Simulation summary

r2SCAN gives YIrP (space group I41md) a d$_{NN}$(Ir–P) of 2.33 Å and a d$_{NN}$(Y–P) of 3.01 Å. r2SCAN gives Y2Zn4Al3 (space group Cmce) a d$_{NN}$(Zn–Al) of 2.55 Å and a d$_{NN}$(Y–Zn) of 3.07 Å. r2SCAN predicts that BaZn$_2$GeSi (space group I4mm) has a d$_{NN}$(Ge–Si) of 2.51 Å, a d$_{NN}$(Zn–Si) of 2.59 Å and a d$_{NN}$(Ba–Zn) of 3.41 Å. r2SCAN+rVV10 predicts that C$_9$H$_{19}$B$_{10}$N (space group P$\bar{1}$) has a d$_{NN}$(H–N) of 1.02 Å, a d$_{NN}$(C–H) of 1.08 Å, a d$_{NN}$(H–B) of 1.18 Å and a C–C nearest-neighbor distance of 1.39 Å. r2SCAN gives SrCa$_2$Pd$_7$B$_2$ (space group R$\bar{3}$m) a d$_{NN}$(Pd–B) of 2.16 Å, a Pd–Pd nearest-neighbor distance of 2.76 Å, a d$_{NN}$(Sr–Pd) of 3.14 Å and a d$_{NN}$(Ca–Pd) of 3.21 Å. r2SCAN+rVV10 predicts that (NH$_4$)$_4$P$_4$S$_8$·2H$_2$O (space group Pbam) has a d$_{NN}$(H–O) of 0.97 Å, a d$_{NN}$(N–H) of 1.02 Å and a d$_{NN}$(P–S) of 1.99 Å. r2SCAN predicts that Y$_6$GeSe$_5$ (space group C2/m) has a d$_{NN}$(Y–Ge) of 2.81 Å and a d$_{NN}$(Y–Se) of 2.89 Å. r2SCAN predicts that CaTi$_4$S$_8$ (space group C2/m) has a d$_{NN}$(Ti–S) of 2.40 Å and a d$_{NN}$(Ca–S) of 2.81 Å. r2SCAN+U gives Gd2CrSbO7 (space group Imma) a d$_{NN}$(Sb–O) of 1.97 Å, a d$_{NN}$(Cr–O) of 2.02 Å and a d$_{NN}$(Gd–O) of 2.20 Å. r2SCAN gives Mg$_6$AgAu (space group P$\bar{6}$m2) a Mg–Mg nearest-neighbor distance of 2.94 Å, a d$_{NN}$(Mg–Ag) of 2.95 Å and a d$_{NN}$(Mg–Au) of 2.95 Å. r2SCAN gives SrEu(OH)$_2$Br$_2$ (space group Cm) a d$_{NN}$(O–H) of 0.96 Å, a d$_{NN}$(Eu–O) of 2.44 Å, a d$_{NN}$(Sr–O) of 2.45 Å and a d$_{NN}$(H–Br) of 2.89 Å. r2SCAN+rVV10 gives NaAu(CN3S2)2·3H2O (space group P-1) a d$_{NN}$(Na–O) of 2.39 Å. r2SCAN gives La$_2$Pd$_3$CuGe$_4$ (space group P$\bar{4}$m2) a d$_{NN}$(Pd–Ge) of 2.51 Å, a d$_{NN}$(Cu–Ge) of 2.53 Å and a d$_{NN}$(La–Ge) of 3.32 Å. r2SCAN+rVV10 predicts that Zn$_2$Sn$_2$Sb$_3$As (space group C2) has a d$_{NN}$(Zn–As) of 2.46 Å, a d$_{NN}$(Zn–Sb) of 2.62 Å and a d$_{NN}$(Sn–As) of 2.65 Å. r2SCAN gives VMn$_2$Ni$_9$ (space group P4/mmm) a Ni–Ni nearest-neighbor distance of 2.47 Å, a d$_{NN}$(V–Ni) of 2.47 Å and a d$_{NN}$(Mn–Ni) of 2.50 Å. r2SCAN gives LaAgIn (space group P$\bar{6}$m2) a d$_{NN}$(Ag–In) of 2.85 Å and a d$_{NN}$(La–In) of 3.42 Å. r2SCAN predicts that Sr$_2$Ru$_2$As$_2$N (space group C2/m) has a d$_{NN}$(Ru–N) of 1.88 Å, a d$_{NN}$(Ru–As) of 2.44 Å and a d$_{NN}$(Sr–N) of 2.76 Å. r2SCAN+U gives LiEuNiF$_6$ (space group P$\bar{3}$1c) a d$_{NN}$(Ni–F) of 2.00 Å, a d$_{NN}$(Li–F) of 2.01 Å and a d$_{NN}$(Eu–F) of 2.25 Å. r2SCAN gives LaAuZn$_2$Ge (space group I4mm) a d$_{NN}$(Au–Ge) of 2.57 Å, a d$_{NN}$(Au–Zn) of 2.59 Å and a d$_{NN}$(La–Ge) of 3.22 Å. r2SCAN+U+rVV10 gives MnH2F6 (space group C2/c) a d$_{NN}$(H–F) of 0.95 Å and a d$_{NN}$(Mn–F) of 1.71 Å. r2SCAN gives TiCuAu (space group I4mm) a d$_{NN}$(Ti–Cu) of 2.69 Å and a d$_{NN}$(Cu–Au) of 2.70 Å. r2SCAN gives olivine-type Er$_2$ZnS$_4$ a d$_{NN}$(Zn–S) of 2.28 Å and a d$_{NN}$(Er–S) of 2.69 Å. r2SCAN+U+rVV10 gives Fe$_2$OsCl$_8$ (space group P1) a d$_{NN}$(Os–Cl) of 2.30 Å and a d$_{NN}$(Fe–Cl) of 2.33 Å. r2SCAN+rVV10 gives Fr2LiYBr6 (space group Fm-3m) a d$_{NN}$(Li–Br) of 2.73 Å, a d$_{NN}$(Y–Br) of 2.78 Å and a d$_{NN}$(Fr–Br) of 3.90 Å. r2SCAN+rVV10 gives CaGe$_3$Cl$_8$ (space group Cm) a d$_{NN}$(Ge–Cl) of 2.26 Å and a d$_{NN}$(Ca–Cl) of 2.68 Å. r2SCAN+rVV10 predicts that ordered Cs$_{0.2}$Rb$_{0.8}$I (space group Immm) has a d$_{NN}$(Rb–I) of 3.64 Å and a d$_{NN}$(Cs–I) of 3.70 Å. r2SCAN+rVV10 gives CaGe$_5$Br$_{12}$ (space group C2/m) a d$_{NN}$(Ge–Br) of 2.81 Å and a d$_{NN}$(Ca–Br) of 2.87 Å. r2SCAN+rVV10 predicts that C$_{22}$H$_{30}$CdCl$_2$N$_{10}$O$_6$S$_2$ (space group P$\bar{1}$) has a d$_{NN}$(C–S) of 1.70 Å, a d$_{NN}$(H–Cl) of 2.22 Å and a d$_{NN}$(Cd–O) of 2.34 Å. r2SCAN predicts that Mn$_2$ZnGa (space group P4/mmm) has a d$_{NN}$(Mn–Ga) of 2.65 Å and a d$_{NN}$(Mn–Zn) of 2.65 Å. r2SCAN predicts that YTi$_4$Ir$_5$ (space group P4/mmm) has a d$_{NN}$(Ti–Ir) of 2.60 Å and a d$_{NN}$(Y–Ir) of 3.09 Å. r2SCAN predicts that CsLa(SO$_4$)$_2$ (space group P$\bar{3}$) has a d$_{NN}$(S–O) of 1.45 Å, a d$_{NN}$(La–O) of 2.40 Å and a d$_{NN}$(Cs–O) of 3.27 Å. r2SCAN+rVV10 predicts that SiBiP (space group Pc) has a d$_{NN}$(Si–P) of 2.25 Å and a d$_{NN}$(Si–Bi) of 2.72 Å.